First-principles data

When Sc2GaN3 in P3m1 (no spin) is calculated with DFT (r2SCAN), the calculated bandgap energy is 0.0 eV.

When vanadia (V2O5) in No. 63 is calculated with GW (G0W0@r2SCAN), the calculated bandgap energy is 3.0 eV. Experimentally, V2O5 (Pmmn) has a band gap of 2.3 eV.

When Li3Mo4O5N3 in No. 36 is calculated with r2SCANh, the calculated bandgap energy is 1.1 eV.

When LuMoGe (lutetium molybdenum germanide) in No. 63 is calculated with DFT (r2SCAN), the calculated bandgap energy is 0.0 eV.

When BiGaO2 in P21/c is calculated with r2SCAN+rVV10, the calculated bandgap energy is 0.0 eV.

When the Mg-Bi compound Mg2Bi in No. 164 is calculated with DFT (r2SCAN), the calculated bandgap energy is 0.0 eV.

We ran r2SCANh on KNa3(O2)4 in C2/m and found that its calculated bandgap energy is 1.8 eV.

We ran DFT (r2SCAN) on LaAl3N4 (lanthanum aluminum nitride) in No. 121 and found that its calculated bandgap energy is 2.2 eV.